{"compound": "inverse spinel TiMg2O4", "space_group": "Imma, No. 74", "method": "PBEsol", "CBM effective mass [m₀]": 1.43}
{"compound": "BaSiP2O8", "space_group": "C2/m, No. 12", "system": "under biaxial strain of -1.6% in the (001) plane", "method": "PBEsol", "CBM effective mass [m₀]": 0.51}
{"compound": "SO2", "space_group": "Aea2, No. 41", "system": "-2% axial strain in the [010] direction", "method": "rev-vdW-DF2", "CBM effective mass [m₀]": 2.46}
{"compound": "Cs2Sb2TeSe3", "space_group": "P1, No. 1", "method": "WC", "CBM effective mass [m₀]": 0.64}
{"compound": "Zn2CdMg2Se5", "space_group": "I-4m2, No. 119", "system": "+3.6% [100] uniaxial strain, lateral dimensions fixed", "method": "PBEsol", "CBM effective mass [m₀]": 0.12}
{"compound": "C6H6Se4", "space_group": "P2_1, No. 4", "system": "under 2 GPa pressure", "method": "r2SCAN+D3(BJ)", "CBM effective mass [m₀]": 2.25}
{"compound": "melilite-type CuBa2Ge2O7", "method": "r²SCAN", "remark": "doubtful", "CBM effective mass [m₀]": 2.06}
{"compound": "Bi2CuKO2Se2", "space_group": "P-4m2, No. 115", "method": "AM05", "CBM effective mass [m₀]": 0.13}
{"compound": "PbGe3O8", "space_group": "C2/m, No. 12", "method": "mBJ", "CBM effective mass [m₀]": 0.25}
{"compound": "AlGa7Te3Se5", "space_group": "P3m1, No. 156", "system": "under biaxial strain of -1.5% in the (0001) plane", "method": "r2SCAN+D3(BJ)", "CBM effective mass [m₀]": 0.55}
{"compound": "ReO3-type WO3", "system": "under 5 GPa pressure", "method": "MN12-SX", "remark": "doubtful", "CBM effective mass [m₀]": 0.26, "observed": "WO3 (P21/c) at ambient pressure: electron mass = 0.9 m_e (298 K, approximate value)"}
{"compound": "Li3PSe4", "space_group": "Pmn2_1, No. 31", "method": "r²SCAN", "remark": "doubtful", "CBM effective mass [m₀]": 0.70}
{"compound": "C8H6S2", "space_group": "P2_1/c, No. 14", "system": "+1.5% axial strain in the [001] direction", "method": "SCC-DFTB+LJ (tight binding)", "CBM effective mass [m₀]": 7.47}
{"compound": "ZnCdMg2Te4", "space_group": "I-42m, No. 121", "method": "r²SCAN", "CBM effective mass [m₀]": 0.16}
{"compound": "HgAs2", "space_group": "Pna2_1, No. 33", "system": "lattice parameters set to ZnAs2 values", "method": "r²SCAN", "CBM effective mass [m₀]": 0.13}
{"compound": "Au2Cs4AsP", "space_group": "Amm2, No. 38", "system": "-1.6% axial strain in the [100] direction", "method": "HSE06", "remark": "doubtful", "CBM effective mass [m₀]": 0.41}
{"compound": "C32H22CuN8O4S4", "space_group": "P1, No. 1", "method": "HSE06+D3(BJ)", "CBM effective mass [m₀]": 2.98}
{"compound": "SrMn2F6", "space_group": "P-31m", "method": "mBJ", "remark": "doubtful", "CBM effective mass [m₀]": 6.51}
{"compound": "CdAgCsSe2", "space_group": "I-4m2, No. 119", "method": "mTASK", "CBM effective mass [m₀]": 0.32}
{"compound": "C4H5ClN2O4", "space_group": "P21/c", "system": "at 6 GPa", "method": "r2SCAN+rVV10", "CBM effective mass [m₀]": 2.16}
{"compound": "orthorhombic AlYO3", "system": "(100)-plane biaxial strain: +3%, cell clamped out of plane", "method": "r²SCAN", "CBM effective mass [m₀]": 1.71}
{"compound": "HfZrS3Se", "space_group": "Cm, No. 8", "method": "r2SCAN+D3(BJ)", "remark": "doubtful", "CBM effective mass [m₀]": 0.62}
{"compound": "C7H4Cl2O", "space_group": "P2_1, No. 4", "method": "HISS", "CBM effective mass [m₀]": 3.34}
{"compound": "NaMoIn2F6", "space_group": "Fm-3m", "method": "PBEsol", "CBM effective mass [m₀]": 0.42}
{"compound": "AuK5P2", "space_group": "R-3m, No. 166", "method": "PBEsol", "CBM effective mass [m₀]": 0.26}
{"compound": "Al3In4P4As3", "space_group": "R3m, No. 160", "system": "under 1 GPa pressure", "method": "PBEsol", "CBM effective mass [m₀]": 0.08}
{"compound": "Al2Ga2PAs3", "space_group": "P3m1, No. 156", "system": "+2% axial strain in the [0001] direction", "method": "PBEsol+D3(BJ)", "CBM effective mass [m₀]": 0.31}
{"compound": "Ga3AlAg4Se8", "space_group": "C2, No. 5", "method": "OFR2", "CBM effective mass [m₀]": 0.09}
{"compound": "RhYH6", "space_group": "R-3m, No. 166", "method": "r²SCAN", "CBM effective mass [m₀]": 0.54}
{"compound": "Al3Ga5Te3Se5", "space_group": "P3m1, No. 156", "method": "GLLB-SC", "CBM effective mass [m₀]": 0.22}
{"compound": "Ca3MgC4N8", "space_group": "R-3m", "method": "LDA", "CBM effective mass [m₀]": 0.59}
{"compound": "Ba2HfSe4", "space_group": "P21/m", "method": "PBEsol", "CBM effective mass [m₀]": 0.63}